Calculated properties

orthorhombic Al6Ga3ZrHf2 [Fmmm, no. 69] (at 4 GPa) was studied in PBEsol, where its lowest optical phonon at the zone centre (negative if imaginary) equals 79.25 cm⁻¹. Within rVV10, rhombohedral GaZn3AlSe6 [R3m, no. 160] is found to have a lowest optical phonon at the zone centre (negative if imaginary) of 24.59 cm⁻¹. Within HSE06, cubic BiAlNb6 [Pm-3, no. 200] is found to have a lowest optical phonon at the zone centre (negative if imaginary) of -86.46 cm⁻¹. monoclinic Zr4Se3S5 [Cm, no. 8] was studied in rVV10, where its lowest optical phonon at the zone centre (negative if imaginary) equals 62.01 cm⁻¹. Within PBEsol, trigonal Sc2YLi3S3Te3 [P31m, no. 157] (+1.6% biaxial strain in the (10-10) plane) is found to have a lowest optical phonon at the zone centre (negative if imaginary) of 60.82 cm⁻¹. Within PBEsol, hexagonal LaSH [P63/mmc, no. 194] is found to have a lowest optical phonon at the zone centre (negative if imaginary) of 100.1 cm⁻¹. rhombohedral GaN [R3m, no. 160] (+0.8% biaxial strain in the (0001) plane) was studied in r2SCAN, where its lowest optical phonon at the zone centre (negative if imaginary) equals 90.71 cm⁻¹, its mean electronic relative permittivity equals 5.537, its long-wavelength refractive index (mean over directions) equals 2.353 and its birefringence (extraordinary less ordinary index) equals -0.002. Measurements on unstrained GaN (wurtzite, P63mc) find an electronic permittivity of 5.2 (averaged over three Cartesian directions) and a refractive index of 2.35 (at 1000 nm). MgAu2AgAl2 [P-3m1] was studied in PBEsol, where its lowest optical phonon at the zone centre (negative if imaginary) equals 59.19 cm⁻¹, its resistivity from phonons at 300 K (in the basal plane) equals 7.168 μΩ cm, its resistivity from phonons at 300 K (along c) equals 9.526 μΩ cm, its electron-phonon coupling constant λ equals 0.354 and its electrons' mean free path at 300 K equals 14.89 nm. hexagonal HfTe [P-6m2, no. 187] was studied in LDA, where its lowest optical phonon at the zone centre (negative if imaginary) equals 185.1 cm⁻¹. Within r2SCAN, tetragonal SnAgBaNaS4 [I-4, no. 82] is found to have a lowest optical phonon at the zone centre (negative if imaginary) of 33.19 cm⁻¹, a mean electronic relative permittivity of 5.074, a long-wavelength refractive index (mean over directions) of 2.252 and a birefringence (extraordinary less ordinary index) of -0.095. Within PBEsol, Li3PSe4 [Pmn21] is found to have a lowest optical phonon at the zone centre (negative if imaginary) of 34.85 cm⁻¹, a mean electronic relative permittivity of 5.223 and a long-wavelength refractive index (mean over directions) of 2.285. Within SOGGA11, hexagonal AlCaPO [P63mc, no. 186] is found to have a lowest optical phonon at the zone centre (negative if imaginary) of 87.61 cm⁻¹. Within PET-OMat-S+D3(BJ) (machine-learned potential), BaV2O6 [Pbam] (remark: doubtful: it relaxed to a cell whose proportions differ from the given one's by over 8%) is found to have a lowest optical phonon at the zone centre (negative if imaginary) of 31.82 cm⁻¹. Within r2SCAN+D3(BJ), Ta2Se [P4/nmm] (+0.8% uniaxial strain along [100]) is found to have a lowest optical phonon at the zone centre (negative if imaginary) of 44.05 cm⁻¹. hexagonal SrTe [P63/mmc, no. 194] (at 1.5 GPa) was studied in PET-MAD-S 1.6 (machine-learned potential), where its lowest optical phonon at the zone centre (negative if imaginary) equals 86.20 cm⁻¹. Within r2SCAN, rhombohedral Al4InP5 [R3m, no. 160] (+1% biaxial strain in the (0001) plane) is found to have a lowest optical phonon at the zone centre (negative if imaginary) of 56.25 cm⁻¹, a mean lattice thermal conductivity at 300 K of 38.60 W/(m K), a lattice thermal conductivity across the c axis at 300 K of 50.65 W/(m K) and a mean lattice thermal conductivity at 300 K with a single isotope of each element of 38.66 W/(m K).